Computed values

amorphous In-Ga-Zn oxide (In:Ga:Zn = 1:1:2), Zn atom (bonded to 4 O; 3.06 Å from the defect) at an O vacancy (charge +2; the missing O was bonded to 2 Ga and 1 Zn; nearest metals Zn at 2.6 Å, Ga at 2.9 Å, Ga at 3.0 Å, Zn at 3.1 Å and Zn at 3.2 Å) / DFT-r2SCAN (remark: not checked against measurements; a learned potential made the glass; includes a lasting rearrangement of the glass; without the cell's charged background, about 0.2 eV higher per unit of positive charge; with the core hole its sign may differ) / Zn 1s binding energy shift without final-state effects, relative to the Zn average in the defect-free film -0.06 eV / initial-state Zn 1s core-level binding energy shift relative to the same atom in the defect-free structure 0.05 eV
amorphous In-Ga-Zn oxide (In:Ga:Zn = 3:2:1), Zn atom (bonded to 4 O; 2.54 Å from the defect) at interstitial H (charge -1; as a hydroxyl; nearest metals Ga at 2.4 Å, Ga at 2.5 Å, Zn at 2.5 Å, In at 2.7 Å and In at 2.7 Å) / DFT-r2SCAN (remark: not checked against measurements; a learned potential made the glass; it may ionize in a larger cell; metals trap two of the electrons, and in HSE06 such forms are almost never as stable as charge +1; without the cell's charged background, about 0.2 eV higher per unit of positive charge; with the core hole its sign may differ) / Zn 1s binding energy shift without final-state effects, relative to the Zn average in the defect-free film -0.09 eV / initial-state Zn 1s core-level binding energy shift relative to the same atom in the defect-free structure 0.64 eV
a-Ga-Zn-O (cation ratio Ga:Zn = 1:1), Zn atom (bonded to 5 O; 2.56 Å from the defect) at interstitial H (charge +1; as a hydroxyl; nearest metals Ga at 2.4 Å, Zn at 2.6 Å, Zn at 2.6 Å, Ga at 2.6 Å and Zn at 2.7 Å) / DFT-r2SCAN (remark: not checked against measurements; a learned potential made the glass; without the cell's charged background, about 0.2 eV higher per unit of positive charge; with the core hole its sign may differ) / Zn 1s binding energy shift without final-state effects, relative to the Zn average in the defect-free film 0.25 eV / initial-state Zn 1s core-level binding energy shift relative to the same atom in the defect-free structure 0.11 eV
a-In-Zn-O (cation ratio In:Zn = 2:1), Zn atom (bonded to 4 O; 3.94 Å from the defect) at an O vacancy holding one H (charge +1; as H on metal; the missing O was bonded to 2 In and 1 Zn; nearest metals Zn at 1.8 Å, In at 2.1 Å, In at 2.6 Å, In at 3.7 Å and Zn at 3.8 Å) / DFT-r2SCAN (remark: not checked against measurements; a learned potential made the glass; includes a lasting rearrangement of the glass; without the cell's charged background, about 0.2 eV higher per unit of positive charge; with the core hole its sign may differ) / Zn 1s binding energy shift without final-state effects, relative to the Zn average in the defect-free film 0.11 eV / initial-state Zn 1s core-level binding energy shift relative to the same atom in the defect-free structure 0.02 eV
amorphous Ga-Zn oxide (Ga:Zn = 1:2), Zn atom (bonded to 4 O; 3.86 Å from the defect) at an O vacancy with one H 2.8 Å away (charge -1; as H on metal; the missing O was bonded to 3 Ga; the metals nearest to the vacant site are Ga at 1.5 Å, Ga at 1.6 Å, Ga at 2.5 Å, Zn at 3.3 Å and Zn at 3.7 Å) / DFT-r2SCAN (remark: not checked against measurements; a learned potential made the glass; metals trap two of the electrons, and in HSE06 such forms are almost never as stable as charge +1; without the cell's charged background, about 0.2 eV higher per unit of positive charge; with the core hole its sign may differ) / Zn 1s binding energy shift without final-state effects, relative to the Zn average in the defect-free film 0.04 eV / initial-state Zn 1s core-level binding energy shift relative to the same atom in the defect-free structure -0.14 eV
amorphous In-Ga-Zn oxide (In:Ga:Zn = 2:1:2), Zn atom (neighbours O at 1.89, 1.92, 2.01 and 2.05 Å; nearest metal In at 2.87 Å), defect-free, quenched sample 6 / DFT-r2SCAN (remark: not checked against measurements; a learned potential made the glass) / Zn 1s binding energy shift without final-state effects, relative to the Zn average in the defect-free film 0.04 eV
a-InGaZnO (In:Ga:Zn = 1:2:1), Zn atom (neighbours O at 1.84, 1.87 and 1.96 Å; nearest metal Zn at 2.79 Å), pristine, quenched model 8 / DFT-r2SCAN (remark: not checked against measurements; a learned potential made the glass) / Zn 1s binding energy shift without final-state effects, relative to the Zn average in the defect-free film 0.18 eV
a-Ga-Zn-O (cation ratio Ga:Zn = 5:1), Zn atom (bonded to 5 O and 1 H; to 6 O without the defect; 2.05 Å from the defect) at interstitial H (charge -1; as H on metal; nearest metals Ga at 1.6 Å, Zn at 2.0 Å, Ga at 3.1 Å, Zn at 3.1 Å and Zn at 3.2 Å) / DFT-r2SCAN (remark: not checked against measurements; a learned potential made the glass; usually not the lowest form at this charge; includes a lasting rearrangement of the glass; without the cell's charged background, about 0.2 eV higher per unit of positive charge; with the core hole its sign may differ) / Zn 1s binding energy shift without final-state effects, relative to the Zn average in the defect-free film 0.13 eV / initial-state Zn 1s core-level binding energy shift relative to the same atom in the defect-free structure 0.14 eV
amorphous In-Zn oxide (In:Zn = 1:3), Zn atom (neighbours O at 1.94, 1.98 and 2.00 Å; H at 1.64 Å; nearest metal Zn at 2.74 Å; 1.64 Å from the defect) at an O vacancy holding one H (charge -1; as H on metal; the missing O was bonded to 2 In and 2 Zn; nearest metals Zn at 1.9 Å, In at 1.9 Å, Zn at 2.1 Å, In at 2.4 Å and Zn at 2.7 Å) / DFT-r2SCAN (remark: not checked against measurements; a learned potential made the glass; it may ionize in a larger cell; metals trap two of the electrons, and in HSE06 such forms are almost never as stable as charge +1; without the cell's charged background, about 0.2 eV higher per unit of positive charge; with the core hole its sign may differ) / Zn 1s binding energy shift without final-state effects, relative to the Zn average in the defect-free film 0.32 eV / initial-state Zn 1s core-level binding energy shift relative to the same atom in the defect-free structure 0.35 eV
a-Ga-Zn-O (cation ratio Ga:Zn = 1:5), Zn atom (bonded to 4 O; to 5 O without the defect; 2.77 Å from the defect) at interstitial H (charge -1; as H on metal; nearest metals Zn at 1.6 Å, Zn at 1.6 Å, Zn at 2.8 Å, Zn at 2.9 Å and Zn at 3.2 Å) / DFT-r2SCAN (remark: not checked against measurements; a learned potential made the glass; usually not the lowest form at this charge; includes a lasting rearrangement of the glass; without the cell's charged background, about 0.2 eV higher per unit of positive charge; with the core hole its sign may differ) / Zn 1s binding energy shift without final-state effects, relative to the Zn average in the defect-free film 0.31 eV / initial-state Zn 1s core-level binding energy shift relative to the same atom in the defect-free structure 0.12 eV
a-In-Zn-O (cation ratio In:Zn = 1:5), Zn atom (bonded to 4 O; to 3 O without the defect; 2.53 Å from the defect) at interstitial H (charge -1; as a hydroxyl; nearest metals Zn at 2.3 Å, Zn at 2.5 Å, Zn at 2.5 Å, Zn at 2.5 Å and In at 2.8 Å) / DFT-r2SCAN (remark: not checked against measurements; a learned potential made the glass; it may ionize in a larger cell; metals trap two of the electrons, and in HSE06 such forms are almost never as stable as charge +1; includes a lasting rearrangement of the glass; without the cell's charged background, about 0.2 eV higher per unit of positive charge; with the core hole its sign may differ) / Zn 1s binding energy shift without final-state effects, relative to the Zn average in the defect-free film -0.11 eV / initial-state Zn 1s core-level binding energy shift relative to the same atom in the defect-free structure -0.96 eV
amorphous In-Ga-Zn oxide (In:Ga:Zn = 1:1:4), Zn atom (bonded to 4 O; to 5 O without the defect; 2.47 Å from the defect) at an O vacancy (charge 0; the missing O was bonded to 2 Ga and 2 Zn; nearest metals Ga at 1.5 Å, Ga at 1.6 Å, Zn at 2.5 Å, Zn at 2.8 Å and Zn at 3.3 Å) / DFT-r2SCAN (remark: not checked against measurements; a learned potential made the glass; includes a lasting rearrangement of the glass; with the core hole its sign may differ) / Zn 1s binding energy shift without final-state effects, relative to the Zn average in the defect-free film 0.06 eV / initial-state Zn 1s core-level binding energy shift relative to the same atom in the defect-free structure 0.15 eV
a-InGaZnO4, Zn atom (bonded to 5 O; 3.54 Å from the defect) at an O vacancy with one H 2.7 Å away (charge -1; as H on metal; the missing O was bonded to 1 In and 3 Zn; the metals nearest to the vacant site are In at 1.4 Å, Zn at 2.2 Å, Zn at 2.4 Å, Zn at 3.0 Å and In at 3.2 Å) / DFT-r2SCAN (remark: not checked against measurements; a learned potential made the glass; metals trap two of the electrons, and in HSE06 such forms are almost never as stable as charge +1; includes a lasting rearrangement of the glass; without the cell's charged background, about 0.2 eV higher per unit of positive charge; with the core hole its sign may differ) / Zn 1s binding energy shift without final-state effects, relative to the Zn average in the defect-free film 0.19 eV / initial-state Zn 1s core-level binding energy shift relative to the same atom in the defect-free structure -0.07 eV
a-InGaZnO (In:Ga:Zn = 1:3:6), Zn atom (bonded to 4 O; 2.45 Å from the defect) at an O vacancy holding two H (charge +2; as one H on metal and a hydroxyl; the missing O was bonded to 4 Zn; nearest metals Zn at 1.8 Å, Zn at 2.1 Å, Zn at 2.7 Å, Zn at 2.9 Å and Ga at 3.5 Å) / DFT-r2SCAN (remark: not checked against measurements; a learned potential made the glass; without the cell's charged background, about 0.2 eV higher per unit of positive charge; with the core hole its sign may differ) / Zn 1s binding energy shift without final-state effects, relative to the Zn average in the defect-free film 0.75 eV / initial-state Zn 1s core-level binding energy shift relative to the same atom in the defect-free structure 0.96 eV
amorphous In-Ga-Zn oxide (In:Ga:Zn = 1:3:2), Zn atom (bonded to 5 O; 2.81 Å from the defect) at interstitial H (charge -1; as a hydroxyl; nearest metals Zn at 2.4 Å, Ga at 2.4 Å, In at 2.7 Å, Zn at 2.8 Å and Zn at 2.8 Å) / DFT-r2SCAN (remark: not checked against measurements; a learned potential made the glass; metals trap two of the electrons, and in HSE06 such forms are almost never as stable as charge +1; without the cell's charged background, about 0.2 eV higher per unit of positive charge; with the core hole its sign may differ) / Zn 1s binding energy shift without final-state effects, relative to the Zn average in the defect-free film 0.10 eV / initial-state Zn 1s core-level binding energy shift relative to the same atom in the defect-free structure 0.07 eV
a-Ga-Zn-O (cation ratio Ga:Zn = 2:1), Zn atom (bonded to 3 O; 3.15 Å from the defect) at an O vacancy (charge 0; the missing O was bonded to 2 Ga and 1 Zn; nearest metals Ga at 1.5 Å, Ga at 1.7 Å, Zn at 2.6 Å, Zn at 3.2 Å and Ga at 3.6 Å) / DFT-r2SCAN (remark: not checked against measurements; a learned potential made the glass; with the core hole its sign may differ) / Zn 1s binding energy shift without final-state effects, relative to the Zn average in the defect-free film 0.84 eV / initial-state Zn 1s core-level binding energy shift relative to the same atom in the defect-free structure 0.06 eV